Task: estimate the PBEsol result for tetragonal MgCaRb2Sb2 (P-4m2, #115).
Answer: calculated minimum direct band gap 1.266 eV

Task: estimate the DD-RSH-CAM result for monoclinic InLaSe3 (P2_1/m, #11) (lattice fixed to that of YInSe3).
Answer: calculated minimum direct band gap 2.833 eV

Q: What does r2SCAN give for CsPSSe2 (Immm) (-0.8% uniaxial strain along [100])?
A: The calculated minimum direct band gap is 1.614 eV.

Q: What does N12 give for Al2BAs3 (P3m1) (+1% uniaxial strain along [0001])?
A: The calculated minimum direct band gap is 0.483 eV.

Task: estimate the HSE06 result for orthorhombic K3H2F (Immm, #71) (at 4.5 gigapascals).
Answer: calculated minimum direct band gap 5.334 eV

Task: estimate the r2SCAN result for Mg2V2O7 (C2/m).
Answer: calculated minimum direct band gap 3.057 eV

Task: estimate the GW (G0W0 from r²SCAN) result for trigonal InSc2N3 (P-3m1, #164) ((0001) biaxial strain, ε = -3.6%).
Answer: calculated minimum direct band gap 3.032 eV

Q: What does r2SCAN give for rhombohedral MoY6O12 (R-3, #148) (+3% [11-20] uniaxial strain, lateral dimensions fixed)?
A: The calculated minimum direct band gap is 2.726 eV.

Task: estimate the PBEsol result for triclinic AuCs3F6 (P-1, #2) (at 4 gigapascals) (remark: doubtful).
Answer: calculated minimum direct band gap 1.311 eV

Q: What does r2SCAN give for hexagonal Ca2SeTe (P-6m2, #187)?
A: The calculated minimum direct band gap is 2.944 eV.

Q: What does r2SCAN give for rhombohedral Y2MgGeO6 (R-3, #148)?
A: The calculated minimum direct band gap is 5.763 eV.

Task: estimate the HSE06 result for orthorhombic BiScOS2 (Ima2, #46).
Answer: calculated minimum direct band gap 2.200 eV and directionally averaged hole effective mass (harmonic mean) 1.701 m_e